Formula	Case	Method	Remark	net Ir atom uptake per ALD cycle at 100 °C [atoms/nm²]	net Ir atom uptake per ALD cycle at 200 °C [atoms/nm²]	net Ir atom uptake per ALD cycle at 300 °C [atoms/nm²]	net Ir atom uptake per ALD cycle at 400 °C [atoms/nm²]
thermal atomic layer deposition of iridium on the Ir(100) surface from IrCp(C2H4)2 followed by N2H4	doses: 10 Pa for 2 s then 100 Pa for 10 s, with 5 s purges	a mean-field microkinetic model on RPBE//rev-vdW-DF2 (worse than guessing on published processes)	this model missed its lab check; the model has no sink for the precursor's carbon, so any that stays limits growth; no growth of Ir; that may be false, as this functional puts deposition too far uphill	0.00	0.00	0.00	0.0098